Within TM, a Hg-for-In substitution (HgIn) in rhombohedral FeInB2O6 (R-3) (1-in-7 replacement) (remark: not the ground state; doubtful: it includes the strain energy of another functional's geometry) is found to have a ΔE_sub of 2.98 eV. Within r2SCAN+SOC, a K-for-Cs substitution (KCs) in triclinic CsHIF7 (P-1) (1-in-4 replacement) (remark: doubtful: it includes the strain energy of another functional's geometry) is found to have a ΔE_sub of 0.27 eV. A Se-for-O substitution (SeO) (site 3 of 4) in monoclinic ordered Sn0.25Ge0.75O2 (P2/m) (1-in-32 replacement) was studied in LDA (remark: doubtful: it includes the strain energy of another functional's geometry), where its ΔE_sub equals 6.15 eV. A Ni-for-Ru substitution (NiRu) (8-fold site) in tetragonal intermetallic Y3NbRu4 (P4/mmm) (1-in-16 replacement) was studied in r²SCAN, where its ΔE_sub equals -0.20 eV. Within MACE-MPA-0 (machine-learned potential), an Al-for-As substitution (AlAs) in tetragonal scandium palladium arsenide (ScPd5As) (P4/mmm) (1-in-4 replacement) is found to have a ΔE_sub of -0.48 eV. As substituting for S (site 1 of 5) in Pb4Sn2S5Se (Pm) (1 in 20) was studied in r2SCAN+rVV10 (remark: doubtful: it includes the strain energy of another functional's geometry), where its ΔE_sub equals 1.45 eV. A Li-for-Ag substitution (LiAg) in orthorhombic intermetallic AgCu7 (Cmmm) (1-in-4 replacement) was studied in r2SCAN+D3(BJ)-ATM (remark: doubtful: it includes the strain energy of another functional's geometry), where its ΔE_sub equals -0.51 eV. Within r²SCAN, a Ga-for-Zn substitution (GaZn) in rhombohedral Zn2RbBO3Br2 (R32) (1-in-8 replacement) is found to have a ΔE_sub of 1.56 eV. Within r²SCAN, a vanadium-for-Sn substitution in rhombohedral cadmium metastannate (1-in-8 replacement) is found to have a ΔE_sub of -1.91 eV. A Te-for-P substitution (TeP) in monoclinic AlGa3P2Sb2 (C2) (1-in-8 replacement) was studied in r2SCAN+D3(BJ)+SOC (remark: doubtful: it includes the strain energy of another functional's geometry), where its ΔE_sub equals 1.34 eV. Within PBEsol, an Ag-for-In substitution (AgIn) (8-fold site) in monoclinic intermetallic Sr3Mg2In9 (C2/m) (1-in-18 replacement) is found to have a ΔE_sub of -0.13 eV. Pt substituting for Fe in CaFe6Ge6 (P6/mmm) (1 in 18) was studied in HSE06 (remark: doubtful: it includes the strain energy of another functional's geometry), where its ΔE_sub equals -1.43 eV.